V_O near the a-SiO2/1L-MoS2 interface (8.0 Å into the amorphous SiO2 from interface 1, total charge 0, reaction: Si-Si + H2 → Si-H + H-Si) was studied in HSE06+D3(BJ) + transition-state theory with a kT/h prefactor (remark: one path at one site in one model; may include a change elsewhere in the stack; not checked against measurements), where its log₁₀ of the forward reaction rate (s⁻¹) including zero-point energy at 125 °C equals -14.3, its log₁₀ of the forward reaction rate (s⁻¹) including zero-point energy at 400 °C equals -3.0, its log10 of the backward rate constant in s⁻¹, including ZPE correction, at 125 °C equals -25.2 and its log10 of the backward rate constant in s⁻¹, including ZPE correction, at 400 °C equals -9.4.

Within HISS + transition-state theory with a kT/h prefactor, a near-interface Ga dangling bond with three As back-bonds at Al2O3/In0.5Ga0.5As(110) (1.2 Å into the In0.5Ga0.5As from interface 1, the upper (110) face of In0.5Ga0.5As against Al2O3, total charge -1, reaction: Ga-H + H in a bond of the channel → bare Ga + H2) (remark: one path at one site in one model; the bonds that change differ from those named; not checked against measurements) is found to have a log₁₀ of the forward reaction rate (s⁻¹) including zero-point energy at 125 °C of 0.6 and a log₁₀ of the forward reaction rate (s⁻¹) including zero-point energy at 400 °C of 5.8.

Within HSE06 + transition-state theory with a kT/h prefactor, V_O near the a-HfO2/a-SiO2 interface, model 2 (1.0 Å into the amorphous HfO2 from interface 1, total charge +2, reaction: H in the O vacancy + H on a nearby anion → the vacancy + H2) (remark: one path at one site in one model; the reactants have a lower arrangement; not checked against measurements) is found to have a log₁₀ of the forward reaction rate (s⁻¹) including zero-point energy at 125 °C of 4.3 and a log₁₀ of the forward reaction rate (s⁻¹) including zero-point energy at 400 °C of 8.1.